At the r²SCAN level, FeSe (iron selenide) in No. 194 (remark: not the ground state; doubtful: it relaxed to a cell whose proportions differ from the given one's by over 8%) shows a net moment of 1.80 μB/atom. At the HSEsol level, Sc5InN6 in P4/mmm (-3% biaxial strain in the (001) plane) shows a calculated smallest direct gap of 1.015 eV. At the PET-OMat-S (machine-learned potential) level, scheelite-type calcium molybdate in No. 88 (shear strain of +2.25% between the [110] and [001] directions) shows an energy relative to the unstrained cell of 0.594 meV/atom and a shear stress of 0.643 GPa. According to r2SCAN+rVV10, Al₅GaN₅Sb in No. 156 has a lattice constant a of 3.100 Å, a lattice constant c of 18.84 Å, a density of 4.197 g/cm³, a mean distance to the nearest neighbour of 1.966 Å, a shortest distance from Sb to its first shell of neighbours of 2.761 Å and a longest distance from Sb to its first shell of neighbours of 3.100 Å. At the MS2 level, AgAlCd₂Se₄ in No. 1 (P1 ordering, 58% unlike pairs) (remark: doubtful: it includes the strain energy of another functional's geometry) shows an energy relative to the Cm order of -11.25 meV/atom. At the PBEsol level, Tl2GeBr3Cl2I in Cm shows a hole mass (harmonic mean over directions) of 0.942 m_e. At the HSE06 level, Se₄Te₂VW₂ in No. 156 (remark: doubtful: it includes the strain energy of another functional's geometry) shows an energy of formation of -0.53 eV/atom. According to PET-OMat-S (machine-learned potential), Co₂TiZn₃ in No. 65 has a volume of 13.2 Å³/atom. According to LDA, Cu₃O₄Sn in No. 7 has a net moment of 0.08 μB/atom. At the rVV10 level, C₃Sn₂ in No. 74 shows a lowest optical phonon at the zone centre (negative if imaginary) of -105.6 cm⁻¹. At the HSE06 level, BeMg₃S₄ in No. 121 (remark: doubtful: it includes the strain energy of another functional's geometry) shows an energy of formation of -1.41 eV/atom. At the SOGGA11 level, Ca₆O₂SiSn in No. 123 ((110) in-plane biaxial strain of +1.2%) shows a calculated smallest direct gap of 0.323 eV.